First-principles data

## CrHf2B6 [No. 191]
r2SCAN meta-GGA results
Hf 5d PDOS at EF (states/eV/Hf atom): 0.18
Cr 3d PDOS at EF (states/eV/Cr atom): 0.52
B 2p PDOS at EF (states/eV/B atom): 0.043

## NiVZr [No. 38]
r2SCAN meta-GGA results
Zr 4d PDOS at EF (states/eV/Zr atom): 0.89
V 3d PDOS at EF (states/eV/V atom): 1.13
Ni 3d PDOS at EF (states/eV/Ni atom): 0.61